{"compound": "monoclinic HfO2", "space_group": "P21/c", "system": "Y on Hf's site next to interstitial Cu, charge +1, spin 1/2, about C1 symmetry, nucleus: Hf with 7 O at 2.05 to 2.20 Å and 1 Cu at 2.55 Å, 2.55 Å from the atom with the most spin", "method": "PBEsol on HSE06 geometries", "remark": "hardly checked against measurements for such a metal; the isotropic part lacks core polarization", "A_iso(¹⁷⁷Hf) [MHz]": -5.38, "¹⁷⁷Hf anisotropic hyperfine parameter b (A∥ = a + 2b) [MHz]": -0.22}
{"compound": "SiO2(101) (α-cristobalite, 4.9 single silanols/nm²)", "system": "band of the scissor of CH2 bonded to C and Mo (one mode per cell) at the reacting site after the step O-MoCl4* + BEt3 → O-MoEtCl3* + BEt2Cl (earlier: MoCl5 binds at O-H and loses Cl as HCl), 1.6 nm² supercell", "method": "r²SCAN+rVV10", "remark": "not checked against measurements; the product may have lower forms", "per-cell infrared absorption intensity for light polarized normal to the surface [km/mol]": 3.5}
{"compound": "reaction hfac* → CF2C(O)CHC(CF3)O* + F* on Al/Cu-terminated θ-CuAl2(101)", "system": "hfac: hexafluoroacetylacetonate", "method": "harmonic transition-state theory on RPBE//rev-vdW-DF2", "remark": "the surface itself rearranges", "log10 of the forward rate coefficient in s⁻¹ at 200 °C": 10.5, "log10 of the forward rate coefficient in s⁻¹ at 300 °C": 11.0, "log10 of the forward rate coefficient in s⁻¹ at 400 °C": 11.3, "log10 of the site-normalized backward rate constant in s⁻¹ at unit coverages, 300 °C": -7.3}
{"compound": "theta-alumina", "system": "Ru diffusing interstitially, path: the lowest for long-range travel along one line, charge +1", "method": "hybrid DFT (HSE06)", "remark": "a doubtful electronic state; not checked against measurements", "migration barrier [eV]": 0.61, "activation volume for migration (positive when the barrier increases with pressure) [Å^3]": 2.1}